Calculated properties

1. Ge(110) surface with each topmost Ge atom bonded to one H atom, etch step (*Ge)(*GeH)2GeH + H2O(g) → (*GeH)2GeH(OH) + *GeH (H2O breaking the Ge-Ge back bond), 1.36 nm² cell: r²SCAN+rVV10 length of the new Ge-O bond in the product 1.80 Å, length of the new Ge-H bond in the product 1.53 Å
2. amorphous SiO$_{2}$ with 4.1×10¹⁴ OH/cm², reaction O-H* + Ge2H6 → O-GeH3* + GeH4, 1.45 nm² cell: r²SCAN+rVV10 (remark: one patch of a glass that a learned potential made; the slab has a lower form) length of the new Ge-O bond in the product 1.79 Å